Relaxed structures from a DFT study of these cases:
- the Σ5 (210)[001] symmetric tilt grain boundary in L12 Al3Sc; pulled along its normal at 0 K with the lateral lattice held, 56-site bicrystal 4.1 Å across at its narrowest with boundaries 13 Å apart
- a perfect crystal of L12 Al3Sc; pulled normal to (210) at 0 K with the lateral lattice held and no shear, in its smallest cell

They can include metastable forms, forms that only their symmetry keeps from distorting, and reference structures, such as a clean host or a free molecule. Many lattices were held, and may come from another functional. Learned potentials proposed many of the starting structures, and made any amorphous part.

A periodic cell (42 Al and 14 Sc atoms), relaxed in r2SCAN with the lattice held, which leaves a tensile stress of 0.3 GPa along z:
56
Lattice="4.0862 0 0 0 9.137 0 0 0 26.4124" pbc="T T T"
Al 2.038 1.535 0.213
Sc 4.081 8.475 0.872
Al 2.038 4.006 1.269
Al 4.081 2.267 1.929
Al 2.038 6.921 2.262
Al 2.038 0.46 2.868
Sc 4.081 5.021 2.975
Al 4.081 7.791 3.833
Al 2.038 3.195 3.885
Sc 4.081 1.385 4.75
Al 2.038 5.925 4.815
Al 2.038 8.679 5.647
Al 4.081 4.112 5.708
Al 2.038 2.284 6.607
Sc 4.081 6.852 6.607
Al 4.081 0.455 7.506
Al 2.038 5.025 7.568
Al 2.038 7.779 8.399
Sc 4.081 3.182 8.464
Al 2.038 1.372 9.328
Al 4.081 5.913 9.382
Sc 4.081 8.684 10.24
Al 2.038 4.109 10.346
Al 2.038 6.784 10.953
Al 4.082 2.303 11.285
Al 2.038 0.565 11.945
Sc 4.081 5.232 12.344
Al 2.04 3.036 13.001
Al 2.039 7.605 13.418
Sc 4.081 0.668 14.076
Al 2.038 5.134 14.475
Al 4.081 6.874 15.135
Al 2.038 2.22 15.467
Al 2.038 8.681 16.073
Sc 4.081 4.12 16.182
Al 4.081 1.349 17.039
Al 2.038 5.945 17.092
Al 2.038 3.215 18.022
Sc 4.081 7.756 17.956
Al 2.038 0.461 18.853
Al 4.082 5.029 18.915
Sc 4.081 2.288 19.813
Al 2.038 6.857 19.813
Al 4.082 8.685 20.712
Al 2.039 4.115 20.774
Al 2.039 1.361 21.605
Sc 4.081 5.958 21.671
Al 2.038 7.768 22.535
Al 4.082 3.227 22.588
Sc 4.082 0.456 23.446
Al 2.039 5.031 23.553
Al 2.039 2.355 24.16
Al 4.082 6.838 24.492
Al 2.038 8.576 25.152
Sc 4.082 3.909 25.55
Al 2.039 6.104 26.208

A periodic cell (42 Al and 14 Sc atoms), relaxed in r2SCAN with the lattice held, which leaves a tensile stress of 3.7 GPa along z:
56
Lattice="4.0862 0 0 0 9.137 0 0 0 27.2048" pbc="T T T"
Al 2.038 1.595 0.253
Sc 4.081 8.495 0.887
Al 2.038 4.094 1.336
Al 4.081 2.307 2.003
Al 2.038 6.898 2.316
Al 2.038 0.468 2.959
Sc 4.081 5.019 3.147
Al 4.081 7.797 3.946
Al 2.038 3.195 4.016
Sc 4.081 1.392 4.895
Al 2.038 5.943 4.978
Al 2.038 8.685 5.821
Al 4.082 4.109 5.904
Al 2.038 2.284 6.806
Sc 4.082 6.852 6.806
Al 4.082 0.459 7.708
Al 2.039 5.02 7.791
Al 2.038 7.762 8.634
Sc 4.081 3.176 8.717
Al 2.038 1.373 9.595
Al 4.081 5.908 9.666
Sc 4.081 8.686 10.465
Al 2.038 4.1 10.653
Al 2.038 6.807 11.296
Al 4.081 2.261 11.609
Al 2.038 0.474 12.275
Sc 4.081 5.21 12.725
Al 2.037 2.974 13.358
Al 2.038 7.542 13.856
Sc 4.081 0.641 14.489
Al 2.038 5.042 14.939
Al 4.081 6.83 15.605
Al 2.038 2.239 15.918
Al 2.038 8.67 16.561
Sc 4.081 4.118 16.749
Al 4.081 1.341 17.548
Al 2.038 5.942 17.619
Sc 4.081 7.746 18.497
Al 2.038 3.195 18.58
Al 2.038 0.453 19.423
Al 4.081 5.029 19.506
Sc 4.081 2.285 20.408
Al 2.038 6.854 20.408
Al 4.081 8.679 21.31
Al 2.038 4.117 21.393
Al 2.038 1.375 22.236
Sc 4.081 5.962 22.319
Al 2.038 7.765 23.198
Al 4.081 3.229 23.268
Sc 4.081 0.452 24.067
Al 2.038 5.037 24.255
Al 2.038 2.331 24.898
Al 4.081 6.876 25.211
Al 2.038 8.663 25.878
Sc 4.081 3.928 26.327
Al 2.037 6.163 26.96

A periodic cell (42 Al and 14 Sc atoms), relaxed in r2SCAN with the lattice held, which leaves a tensile stress of 6.4 GPa along z:
56
Lattice="4.0862 0 0 0 9.137 0 0 0 27.9971" pbc="T T T"
Al 2.04 1.644 0.282
Sc 4.084 8.528 0.914
Al 2.04 4.163 1.389
Al 4.083 2.345 2.068
Al 2.041 6.901 2.377
Al 2.04 0.489 3.046
Sc 4.084 5.03 3.288
Al 2.04 3.205 4.145
Al 4.084 7.811 4.062
Sc 4.084 1.401 5.041
Al 2.041 5.963 5.133
Al 2.041 8.695 6.005
Al 4.084 4.113 6.086
Al 2.041 2.289 7.003
Sc 4.084 6.858 7.003
Al 4.084 0.465 7.92
Al 2.041 5.02 8
Al 2.041 7.752 8.873
Sc 4.084 3.177 8.965
Al 2.041 1.374 9.861
Al 4.084 5.905 9.944
Sc 4.084 8.685 10.718
Al 2.041 4.09 10.96
Al 2.041 6.814 11.628
Al 4.084 2.234 11.938
Al 2.04 0.416 12.616
Sc 4.083 5.189 13.094
Al 2.041 2.934 13.724
Al 2.04 7.503 14.28
Sc 4.083 0.62 14.911
Al 2.04 4.985 15.388
Al 4.083 6.803 16.067
Al 2.04 2.246 16.376
Al 2.04 8.658 17.044
Sc 4.083 4.117 17.286
Al 4.083 1.337 18.061
Al 2.04 5.942 18.144
Sc 4.083 7.746 19.04
Al 2.04 3.184 19.131
Al 2.04 0.452 20.004
Al 4.083 5.034 20.084
Sc 4.083 2.29 21.002
Al 2.04 6.858 21.001
Al 4.083 8.682 21.919
Al 2.04 4.127 21.999
Al 2.04 1.395 22.872
Sc 4.083 5.97 22.963
Al 4.083 3.242 23.942
Al 2.04 7.774 23.859
Sc 4.083 0.462 24.717
Al 2.04 5.057 24.958
Al 2.04 2.333 25.627
Al 4.083 6.913 25.936
Al 2.04 8.731 26.616
Sc 4.083 3.958 27.092
Al 2.04 6.212 27.722

A periodic cell (42 Al and 14 Sc atoms), relaxed in r2SCAN with the lattice held, which leaves a tensile stress of 9.1 GPa along z:
56
Lattice="4.0862 0 0 0 9.137 0 0 0 28.7895" pbc="T T T"
Al 2.043 1.695 0.303
Sc 4.086 8.574 0.946
Al 2.043 4.225 1.438
Al 0 2.383 2.129
Al 2.043 6.921 2.442
Al 2.043 0.516 3.131
Sc 0 5.047 3.415
Al 0 7.828 4.181
Al 2.043 3.219 4.271
Sc 0.001 1.41 5.188
Al 2.044 5.978 5.285
Al 2.044 8.706 6.195
Al 0 4.118 6.26
Al 2.044 2.291 7.2
Sc 0.001 6.859 7.199
Al 0.001 0.464 8.139
Al 2.044 5.012 8.204
Al 2.044 7.74 9.114
Sc 0.001 3.172 9.211
Al 2.044 1.363 10.127
Al 0.001 5.891 10.218
Sc 0.001 8.671 10.984
Al 2.044 4.066 11.267
Al 2.044 6.797 11.956
Al 0.001 2.198 12.271
Al 2.044 0.356 12.962
Sc 0.001 5.142 13.45
Al 2.043 2.886 14.096
Al 2.043 7.454 14.699
Sc 4.086 0.574 15.344
Al 2.043 4.924 15.832
Al 4.086 6.765 16.523
Al 2.042 2.228 16.838
Al 2.042 8.633 17.527
Sc 4.085 4.101 17.81
Al 4.085 1.321 18.577
Al 2.042 5.93 18.667
Sc 4.085 7.739 19.584
Al 2.042 3.17 19.68
Al 2.042 0.443 20.591
Al 4.085 5.031 20.656
Sc 4.085 2.289 21.595
Al 2.042 6.858 21.596
Al 4.085 8.685 22.535
Al 2.042 4.136 22.6
Al 2.042 1.408 23.509
Sc 4.085 5.977 23.607
Al 2.042 7.786 24.523
Al 4.085 3.258 24.613
Sc 4.085 0.478 25.38
Al 2.042 5.083 25.662
Al 2.042 2.352 26.351
Al 4.086 6.951 26.665
Al 2.043 8.793 27.356
Sc 0 4.006 27.845
Al 2.043 6.263 28.49

A periodic cell (42 Al and 14 Sc atoms), relaxed in r2SCAN with the lattice held, which leaves a tensile stress of 11.2 GPa along z:
56
Lattice="4.0862 0 0 0 9.137 0 0 0 29.5819" pbc="T T T"
Al 2.047 1.743 0.328
Sc 0.005 8.626 0.994
Al 2.048 4.28 1.48
Al 0.004 2.42 2.19
Al 2.048 6.948 2.519
Al 2.048 0.544 3.22
Sc 0.005 5.065 3.535
Al 0.005 7.845 4.305
Al 2.048 3.232 4.4
Sc 0.005 1.416 5.343
Al 2.048 5.992 5.435
Al 0.005 4.125 6.427
Al 2.049 8.716 6.389
Al 2.049 2.292 7.395
Sc 0.005 6.861 7.394
Al 0.005 0.459 8.363
Al 2.048 5.006 8.399
Sc 0.006 3.169 9.446
Al 2.048 7.729 9.354
Al 2.048 1.352 10.39
Al 0.005 5.875 10.485
Sc 0.005 8.656 11.254
Al 2.049 4.038 11.57
Al 2.048 6.772 12.271
Al 0.005 2.162 12.601
Al 2.048 0.299 13.312
Sc 0.005 5.092 13.795
Al 2.048 2.836 14.464
Al 2.047 7.404 15.119
Sc 0.004 0.522 15.783
Al 2.047 4.867 16.27
Al 0.004 6.727 16.981
Al 2.046 2.2 17.311
Al 2.046 8.603 18.01
Sc 0.003 4.083 18.328
Al 0.003 1.302 19.096
Al 2.046 5.915 19.193
Sc 0.003 7.732 20.135
Al 2.045 3.154 20.227
Al 2.046 0.431 21.184
Al 0.003 5.022 21.22
Sc 0.003 2.285 22.188
Al 2.046 6.854 22.187
Al 2.045 4.141 23.191
Al 0.003 8.686 23.155
Al 2.046 1.417 24.147
Sc 0.002 5.977 24.24
Al 2.046 7.794 25.183
Al 0.003 3.27 25.278
Sc 0.003 0.49 26.047
Al 2.046 5.107 26.364
Al 2.046 2.374 27.064
Al 0.003 6.984 27.394
Al 2.046 8.847 28.105
Sc 0.003 4.055 28.59
Al 2.047 6.311 29.256

A periodic cell (42 Al and 14 Sc atoms), relaxed in r2SCAN with the lattice held, which leaves a tensile stress of 12.8 GPa along z:
56
Lattice="4.0862 0 0 0 9.137 0 0 0 30.3743" pbc="T T T"
Al 2.046 1.793 0.37
Sc 0.003 8.689 1.087
Al 2.045 4.339 1.509
Al 0.002 2.461 2.257
Al 2.045 6.973 2.614
Al 2.044 0.574 3.325
Sc 0 5.078 3.663
Al 0.001 7.858 4.437
Al 2.043 3.244 4.55
Sc 0 1.415 5.508
Al 2.043 6 5.59
Al 0 4.126 6.598
Al 2.043 8.718 6.583
Al 2.043 2.287 7.591
Sc 4.085 6.856 7.591
Al 4.086 0.448 8.584
Al 2.042 4.994 8.598
Al 2.042 7.71 9.592
Sc 4.085 3.159 9.674
Al 2.043 1.33 10.631
Al 4.086 5.854 10.744
Sc 4.086 8.633 11.52
Al 2.043 3.999 11.858
Al 2.043 6.737 12.567
Al 0 2.112 12.926
Al 2.043 0.234 13.673
Sc 0.001 5.021 14.095
Al 2.044 2.781 14.813
Al 2.046 7.351 15.559
Sc 0.003 0.454 16.276
Al 2.047 4.805 16.696
Al 0.004 6.683 17.445
Al 2.047 2.171 17.802
Al 2.048 8.57 18.511
Sc 0.005 4.067 18.849
Al 0.005 1.287 19.625
Al 2.048 5.901 19.736
Sc 0.006 7.73 20.694
Al 2.048 3.145 20.777
Al 2.049 0.427 21.77
Al 0.005 5.019 21.784
Sc 0.006 2.289 22.778
Al 2.048 6.858 22.777
Al 2.049 4.151 23.785
Al 0.005 8.696 23.77
Al 2.048 1.434 24.779
Sc 0.006 5.986 24.861
Al 2.048 7.815 25.818
Al 0.005 3.29 25.93
Sc 0.005 0.51 26.706
Al 2.047 5.144 27.044
Al 2.047 2.406 27.753
Al 0.004 7.031 28.112
Al 2.047 8.909 28.859
Sc 0.003 4.121 29.279
Al 2.046 6.362 29.999

A periodic cell (42 Al and 14 Sc atoms), relaxed in r2SCAN with the lattice held, which leaves a tensile stress of 13.0 GPa along z:
56
Lattice="4.0862 0 0 0 9.137 0 0 0 30.7704" pbc="T T T"
Al 2.044 1.774 0.488
Sc 0 8.728 1.298
Al 2.044 4.367 1.501
Al 0.001 2.481 2.341
Al 2.044 6.967 2.726
Al 2.044 0.589 3.438
Sc 0.001 5.075 3.753
Al 0.001 7.854 4.546
Al 2.044 3.254 4.68
Sc 0.001 1.415 5.611
Al 2.044 6.004 5.681
Al 0.002 4.129 6.7
Al 2.045 8.718 6.667
Al 2.045 2.293 7.688
Sc 0.002 6.862 7.689
Al 0.002 0.458 8.677
Al 2.045 5.006 8.709
Al 2.045 7.719 9.697
Sc 0.002 3.172 9.765
Al 2.045 1.333 10.695
Al 0.002 5.869 10.833
Sc 0.002 8.648 11.624
Al 2.045 3.999 11.938
Al 2.045 6.758 12.656
Al 0.002 2.107 13.026
Al 2.045 0.22 13.878
Sc 0.002 4.998 14.081
Al 2.045 2.813 14.873
Al 2.046 7.371 15.872
Sc 0.004 0.416 16.691
Al 2.046 4.776 16.884
Al 0.003 6.664 17.727
Al 2.046 2.179 18.118
Al 2.046 8.556 18.827
Sc 0.003 4.071 19.141
Al 0.003 1.292 19.936
Al 2.046 5.892 20.071
Sc 0.003 7.731 21
Al 2.045 3.142 21.069
Al 2.046 0.428 22.057
Al 0.003 5.017 22.09
Sc 0.003 2.285 23.078
Al 2.046 6.853 23.077
Al 2.046 4.141 24.099
Al 0.002 8.689 24.066
Al 2.045 1.427 25.086
Sc 0.002 5.975 25.154
Al 2.046 7.814 26.086
Al 0.002 3.278 26.222
Sc 0.002 0.499 27.013
Al 2.046 5.149 27.329
Al 2.046 2.391 28.043
Al 0.003 7.041 28.419
Al 2.045 8.928 29.264
Sc 0.003 4.151 29.472
Al 2.045 6.337 30.27

A periodic cell (42 Al and 14 Sc atoms), relaxed in PBEsol with the lattice held, which leaves a tensile stress of 0.1 GPa along z:
56
Lattice="4.0739 0 0 0 9.1096 0 0 0 26.3332" pbc="T T T"
Al 2.034 1.535 0.226
Sc 4.072 8.449 0.862
Al 2.035 4.013 1.262
Al 4.072 2.266 1.928
Al 2.035 6.89 2.236
Al 2.035 0.456 2.857
Sc 4.072 5.007 2.969
Al 4.072 7.767 3.817
Al 2.035 3.184 3.873
Sc 4.072 1.38 4.731
Al 2.035 5.908 4.799
Al 2.035 8.655 5.628
Al 4.072 4.099 5.688
Al 2.035 2.277 6.582
Sc 4.072 6.832 6.582
Al 4.072 0.456 7.475
Al 2.035 5.009 7.536
Sc 4.072 3.175 8.432
Al 2.035 7.756 8.365
Al 2.035 1.37 9.29
Al 4.072 5.897 9.347
Sc 4.072 8.657 10.194
Al 2.035 4.099 10.307
Al 2.035 6.774 10.929
Al 4.072 2.289 11.236
Al 2.035 0.541 11.901
Sc 4.072 5.213 12.302
Al 2.034 3.018 12.938
Al 2.034 7.573 13.392
Sc 4.072 0.658 14.029
Al 2.035 5.096 14.429
Al 4.072 6.844 15.095
Al 2.035 2.219 15.402
Al 2.035 8.654 16.024
Sc 4.072 4.103 16.136
Al 4.072 1.342 16.983
Al 2.035 5.925 17.04
Sc 4.072 7.73 17.898
Al 2.035 3.202 17.965
Al 2.035 0.454 18.794
Al 4.072 5.011 18.855
Sc 4.072 2.278 19.749
Al 2.035 6.832 19.748
Al 4.072 8.654 20.642
Al 2.035 4.101 20.703
Al 2.034 1.354 21.532
Sc 4.072 5.935 21.599
Al 4.072 3.213 22.514
Al 2.034 7.74 22.457
Sc 4.072 0.452 23.361
Al 2.035 5.011 23.473
Al 2.035 2.336 24.096
Al 4.072 6.821 24.402
Al 2.035 8.569 25.067
Sc 4.072 3.898 25.468
Al 2.034 6.091 26.105

A periodic cell (42 Al and 14 Sc atoms), relaxed in PBEsol with the lattice held, which leaves a tensile stress of 3.4 GPa along z:
56
Lattice="4.0739 0 0 0 9.1096 0 0 0 27.1231" pbc="T T T"
Al 2.029 1.592 0.26
Sc 4.067 8.471 0.88
Al 2.029 4.093 1.329
Al 4.066 2.302 2.003
Al 2.029 6.873 2.293
Al 2.029 0.466 2.947
Sc 4.066 5.007 3.134
Al 4.066 7.774 3.932
Al 2.029 3.187 4.004
Sc 4.066 1.388 4.876
Al 2.029 5.925 4.96
Al 2.03 8.662 5.801
Al 4.066 4.099 5.881
Al 2.029 2.28 6.78
Sc 4.067 6.835 6.781
Al 4.066 0.461 7.68
Al 2.03 5.007 7.76
Al 2.029 7.744 8.601
Sc 4.066 3.172 8.684
Al 2.029 1.373 9.556
Al 4.066 5.895 9.629
Sc 4.066 8.663 10.426
Al 2.029 4.094 10.614
Al 2.029 6.796 11.268
Al 4.066 2.258 11.558
Al 2.029 0.467 12.231
Sc 4.066 5.197 12.681
Al 2.029 2.968 13.301
Al 2.029 7.523 13.822
Sc 4.066 0.645 14.439
Al 2.029 5.022 14.891
Al 4.066 6.814 15.564
Al 2.029 2.242 15.854
Al 2.029 8.65 16.508
Sc 4.066 4.109 16.696
Al 4.066 1.341 17.493
Al 2.029 5.929 17.566
Sc 4.066 7.727 18.438
Al 2.029 3.19 18.521
Al 2.029 0.453 19.362
Al 4.066 5.016 19.443
Sc 4.066 2.28 20.342
Al 2.029 6.835 20.342
Al 4.066 8.654 21.241
Al 2.029 4.108 21.321
Al 2.029 1.371 22.163
Sc 4.066 5.943 22.246
Al 2.029 7.742 23.118
Al 4.066 3.22 23.191
Sc 4.066 0.452 23.988
Al 2.029 5.021 24.175
Al 2.029 2.319 24.83
Al 4.066 6.857 25.12
Al 2.029 8.648 25.793
Sc 4.066 3.919 26.243
Al 2.029 6.148 26.863

A periodic cell (42 Al and 14 Sc atoms), relaxed in PBEsol with the lattice held, which leaves a tensile stress of 6.0 GPa along z:
56
Lattice="4.0739 0 0 0 9.1096 0 0 0 27.9131" pbc="T T T"
Al 2.029 1.633 0.284
Sc 4.066 8.497 0.904
Al 2.029 4.15 1.382
Al 4.066 2.329 2.07
Al 2.03 6.871 2.355
Al 2.029 0.48 3.034
Sc 4.066 5.011 3.273
Al 4.066 7.781 4.049
Al 2.029 3.189 4.131
Sc 4.066 1.39 5.024
Al 2.029 5.938 5.113
Al 2.029 8.665 5.983
Al 4.066 4.097 6.06
Al 2.029 2.278 6.977
Sc 4.066 6.832 6.977
Al 4.066 0.459 7.893
Al 2.029 5 7.97
Al 2.029 7.727 8.84
Sc 4.066 3.165 8.929
Al 2.029 1.366 9.822
Al 4.066 5.884 9.905
Sc 4.066 8.654 10.681
Al 2.03 4.076 10.92
Al 2.029 6.794 11.599
Al 4.066 2.226 11.884
Al 2.029 0.405 12.571
Sc 4.066 5.168 13.049
Al 2.029 2.922 13.67
Al 2.029 7.478 14.24
Sc 4.067 0.615 14.859
Al 2.029 4.961 15.338
Al 4.066 6.781 16.026
Al 2.029 2.239 16.312
Al 2.029 8.631 16.99
Sc 4.066 4.1 17.229
Al 4.066 1.329 18.005
Al 2.029 5.921 18.088
Sc 4.066 7.72 18.981
Al 2.029 3.172 19.07
Al 2.029 0.446 19.94
Al 4.066 5.013 20.017
Sc 4.066 2.278 20.934
Al 2.029 6.832 20.934
Al 2.029 4.11 21.927
Al 4.067 8.651 21.85
Al 2.029 1.383 22.797
Sc 4.066 5.945 22.886
Al 2.029 7.744 23.779
Al 4.066 3.226 23.861
Sc 4.066 0.456 24.638
Al 2.03 5.034 24.877
Al 2.029 2.317 25.555
Al 4.066 6.884 25.841
Al 2.029 8.704 26.528
Sc 4.067 3.942 27.006
Al 2.029 6.188 27.627

A periodic cell (42 Al and 14 Sc atoms), relaxed in PBEsol with the lattice held, which leaves a tensile stress of 8.6 GPa along z:
56
Lattice="4.0739 0 0 0 9.1096 0 0 0 28.7031" pbc="T T T"
Al 2.03 1.676 0.297
Sc 4.067 8.538 0.939
Al 2.03 4.201 1.429
Al 4.067 2.357 2.129
Al 2.03 6.885 2.42
Al 2.03 0.499 3.117
Sc 4.067 5.021 3.395
Al 4.067 7.791 4.167
Al 2.03 3.196 4.253
Sc 4.066 1.392 5.17
Al 2.03 5.947 5.262
Al 4.066 4.096 6.23
Al 2.03 8.668 6.168
Al 2.029 2.274 7.17
Sc 4.067 6.829 7.17
Al 4.066 0.452 8.111
Al 2.029 4.989 8.173
Al 2.029 7.71 9.079
Sc 4.066 3.155 9.171
Al 2.029 1.352 10.088
Al 4.066 5.866 10.173
Sc 4.066 8.636 10.946
Al 2.029 4.048 11.224
Al 2.029 6.772 11.921
Al 4.067 2.19 12.211
Al 2.029 0.346 12.913
Sc 4.066 5.119 13.401
Al 2.03 2.871 14.043
Al 2.029 7.427 14.65
Sc 4.066 0.567 15.288
Al 2.029 4.902 15.778
Al 4.066 6.746 16.481
Al 2.029 2.217 16.771
Al 2.029 8.604 17.469
Sc 4.066 4.082 17.745
Al 4.066 1.311 18.519
Al 2.029 5.907 18.603
Sc 4.066 7.71 19.522
Al 2.029 3.156 19.613
Al 2.029 0.434 20.52
Al 4.066 5.006 20.581
Sc 4.066 2.274 21.522
Al 2.029 6.829 21.522
Al 2.029 4.114 22.524
Al 4.066 8.651 22.463
Al 2.029 1.393 23.432
Sc 4.066 5.947 23.521
Al 2.029 7.75 24.44
Al 4.066 3.237 24.526
Sc 4.066 0.465 25.299
Al 2.029 5.053 25.576
Al 2.029 2.33 26.273
Al 4.066 6.911 26.564
Al 2.029 8.754 27.265
Sc 4.067 3.977 27.76
Al 2.029 6.229 28.394

A periodic cell (42 Al and 14 Sc atoms), relaxed in PBEsol with the lattice held, which leaves a tensile stress of 10.7 GPa along z:
56
Lattice="4.0739 0 0 0 9.1096 0 0 0 29.4931" pbc="T T T"
Al 2.033 1.727 0.316
Sc 4.068 8.587 0.98
Al 2.032 4.255 1.471
Al 4.069 2.392 2.192
Al 2.032 6.912 2.496
Al 2.033 0.527 3.204
Sc 4.07 5.038 3.515
Al 4.069 7.809 4.293
Al 2.032 3.208 4.378
Sc 4.07 1.398 5.327
Al 2.033 5.96 5.412
Al 4.07 4.102 6.397
Al 2.033 8.676 6.361
Al 2.033 2.274 7.366
Sc 4.07 6.829 7.366
Al 4.07 0.445 8.336
Al 2.033 4.981 8.373
Al 2.033 7.697 9.321
Sc 4.07 3.149 9.406
Al 2.033 1.339 10.355
Al 4.07 5.849 10.439
Sc 4.07 8.619 11.218
Al 2.033 4.021 11.527
Al 2.033 6.745 12.237
Al 4.07 2.156 12.539
Al 2.033 0.293 13.262
Sc 4.071 5.07 13.751
Al 2.032 2.821 14.417
Al 2.033 7.375 15.062
Sc 4.072 0.513 15.729
Al 2.034 4.847 16.217
Al 4.07 6.71 16.939
Al 2.034 2.189 17.242
Al 2.033 8.575 17.952
Sc 4.07 4.064 18.262
Al 4.07 1.293 19.04
Al 2.033 5.894 19.124
Sc 4.07 7.704 20.074
Al 2.034 3.142 20.158
Al 2.034 0.426 21.107
Al 4.071 5 21.144
Sc 4.071 2.274 22.113
Al 2.034 6.828 22.113
Al 2.033 4.121 23.119
Al 4.07 8.657 23.083
Al 2.034 1.406 24.068
Sc 4.07 5.953 24.153
Al 2.033 7.763 25.102
Al 4.07 3.254 25.186
Sc 4.07 0.483 25.965
Al 2.033 5.082 26.274
Al 2.033 2.357 26.984
Al 4.07 6.946 27.286
Al 2.034 8.81 28.008
Sc 4.07 4.032 28.5
Al 2.033 6.282 29.164

A periodic cell (42 Al and 14 Sc atoms), relaxed in PBEsol with the lattice held, which leaves a tensile stress of 12.3 GPa along z:
56
Lattice="4.0739 0 0 0 9.1096 0 0 0 30.2831" pbc="T T T"
Al 2.034 1.78 0.34
Sc 4.07 8.65 1.062
Al 2.033 4.31 1.503
Al 4.07 2.43 2.258
Al 2.034 6.94 2.583
Al 2.033 0.557 3.307
Sc 4.07 5.053 3.636
Al 4.071 7.823 4.425
Al 2.033 3.219 4.513
Sc 4.07 1.401 5.49
Al 2.033 5.969 5.563
Al 2.033 8.678 6.547
Al 4.07 4.105 6.564
Al 2.034 2.27 7.561
Sc 4.07 6.824 7.56
Al 4.07 0.434 8.557
Al 2.033 4.97 8.572
Sc 4.07 3.139 9.631
Al 2.034 7.679 9.558
Al 2.033 1.319 10.605
Al 4.07 5.825 10.697
Sc 4.07 8.595 11.484
Al 2.033 3.981 11.815
Al 2.033 6.708 12.537
Al 4.07 2.108 12.866
Al 2.033 0.229 13.617
Sc 4.069 4.997 14.058
Al 2.033 2.759 14.782
Al 2.034 7.318 15.488
Sc 4.072 0.447 16.209
Al 2.034 4.786 16.646
Al 4.071 6.666 17.403
Al 2.034 2.155 17.726
Al 2.035 8.538 18.45
Sc 4.071 4.041 18.779
Al 4.071 1.271 19.567
Al 2.034 5.875 19.656
Sc 4.071 7.694 20.632
Al 2.034 3.126 20.705
Al 2.034 0.417 21.69
Al 4.071 4.99 21.706
Sc 4.071 2.27 22.702
Al 2.034 6.825 22.702
Al 2.034 4.124 23.715
Al 4.071 8.66 23.699
Al 2.034 1.415 24.699
Sc 4.071 5.956 24.773
Al 2.034 7.775 25.749
Al 4.071 3.269 25.837
Sc 4.071 0.499 26.626
Al 2.034 5.112 26.954
Al 2.034 2.385 27.678
Al 4.071 6.985 28.002
Al 2.034 8.864 28.757
Sc 4.071 4.095 29.194
Al 2.034 6.333 29.919

A periodic cell (42 Al and 14 Sc atoms), relaxed in PBEsol with the lattice held, which leaves a tensile stress of 13.0 GPa along z:
56
Lattice="4.0739 0 0 0 9.1096 0 0 0 31.0731" pbc="T T T"
Al 2.024 1.77 0.508
Sc 4.058 8.708 1.36
Al 2.024 4.359 1.52
Al 4.06 2.459 2.412
Al 2.025 6.937 2.761
Al 2.023 0.579 3.495
Sc 4.061 5.053 3.802
Al 4.061 7.82 4.613
Al 2.024 3.228 4.72
Sc 4.061 1.395 5.684
Al 2.024 5.968 5.739
Al 2.024 8.674 6.726
Al 4.061 4.103 6.756
Al 2.024 2.27 7.756
Sc 4.061 6.825 7.755
Al 4.061 0.437 8.756
Al 2.024 4.975 8.783
Sc 4.06 3.145 9.829
Al 2.024 7.679 9.773
Al 2.024 1.31 10.787
Al 4.06 5.828 10.901
Sc 4.061 8.596 11.712
Al 2.023 3.958 12.02
Al 2.024 6.712 12.752
Al 4.059 2.078 13.107
Al 2.022 0.178 13.998
Sc 4.057 4.94 14.152
Al 2.023 2.771 15.005
Al 2.039 7.324 16.044
Sc 0.008 0.384 16.898
Al 2.04 4.732 17.053
Al 0.004 6.633 17.946
Al 2.041 2.157 18.301
Al 2.042 8.513 19.032
Sc 0.003 4.042 19.341
Al 0.004 1.274 20.152
Al 2.04 5.866 20.264
Sc 0.004 7.699 21.224
Al 2.041 3.126 21.279
Al 2.041 0.42 22.267
Al 0.003 4.992 22.297
Sc 0.003 2.27 23.297
Al 2.04 6.825 23.296
Al 2.04 4.12 24.325
Al 0.003 8.658 24.297
Al 2.04 1.416 25.315
Sc 0.003 5.951 25.37
Al 2.04 7.785 26.328
Al 0.003 3.267 26.444
Sc 0.003 0.499 27.253
Al 2.041 5.138 27.563
Al 2.04 2.383 28.294
Al 0.003 7.017 28.649
Al 2.038 8.916 29.538
Sc 0.007 4.155 29.695
Al 2.038 6.325 30.55

A periodic cell (42 Al and 14 Sc atoms), relaxed in RPBE with the lattice held, which leaves a tensile stress of 0.2 GPa along z:
56
Lattice="4.1377 0 0 0 9.2522 0 0 0 26.7452" pbc="T T T"
Al 2.063 1.55 0.214
Sc 4.134 8.583 0.881
Al 2.065 4.054 1.285
Al 4.134 2.289 1.948
Al 2.065 7.004 2.283
Al 2.065 0.46 2.903
Sc 4.134 5.079 3.014
Al 2.065 3.233 3.937
Al 4.134 7.886 3.878
Sc 4.134 1.398 4.806
Al 2.065 5.995 4.875
Al 2.065 8.786 5.718
Al 4.134 4.159 5.779
Al 2.065 2.308 6.688
Sc 4.134 6.934 6.688
Al 4.134 0.457 7.597
Al 2.065 5.083 7.658
Al 2.065 7.874 8.501
Sc 4.134 3.219 8.569
Al 2.065 1.383 9.439
Al 4.134 5.982 9.498
Sc 4.134 8.789 10.361
Al 2.065 4.157 10.473
Al 2.065 6.866 11.093
Al 4.133 2.327 11.427
Al 2.066 0.561 12.091
Sc 4.134 5.288 12.496
Al 2.064 3.066 13.159
Al 2.067 7.694 13.59
Sc 4.135 0.667 14.25
Al 2.067 5.188 14.656
Al 4.136 6.954 15.321
Al 2.067 2.241 15.657
Al 2.066 8.784 16.276
Sc 4.136 4.164 16.388
Al 4.135 1.357 17.251
Al 2.067 6.01 17.31
Al 2.067 3.248 18.248
Sc 4.136 7.846 18.18
Al 2.067 0.458 19.092
Al 4.136 5.084 19.152
Sc 4.136 2.308 20.061
Al 2.067 6.935 20.062
Al 2.067 4.159 21.031
Al 4.136 8.786 20.972
Al 2.067 1.368 21.875
Sc 4.136 6.024 21.942
Al 2.067 7.859 22.813
Al 4.136 3.26 22.87
Sc 4.135 0.453 23.738
Al 2.067 5.085 23.846
Al 2.067 2.377 24.464
Al 4.136 6.913 24.801
Al 2.067 8.677 25.467
Sc 4.136 3.947 25.872
Al 2.067 6.173 26.532
